DFT results

aqueous-phase scission of the germanium–silicon bond in GeH3-SiH3 (a molecular model for SiGe) by the F⁻ ion, 3 more waters included explicitly, 1 mol dm⁻³ etchant, proceeds directly with no adduct; ωB97M-V/SMD//B3LYP-D4 (remark: this method missed its lab check; ωB97M-V's barriers for Ge and SiGe are far above those from measured etch rates); gas-phase electronic contribution to the activation free energy at 25 °C: 54.6 kJ mol⁻¹; implicit solvation contribution to the free energy barrier at 25 °C: 62.0 kJ mol⁻¹; ZPE part of the Gibbs barrier (25 °C): -5.2 kJ mol⁻¹; thermal enthalpy contribution to the Gibbs free energy of activation at 25 °C: -1.0 kJ mol⁻¹; -TΔS term in the Gibbs free energy barrier at 25 °C: 52.0 kJ mol⁻¹
gas-phase ion-pair formation e⁻ + GaMe3(OMe2) → GaMe3⁻ + Me2O⁺ + e⁻; ωB97M-V//ωB97X-D3(BJ) (remark: not checked against measurements); reaction threshold energy from thermochemistry at 0 K: 10.46 eV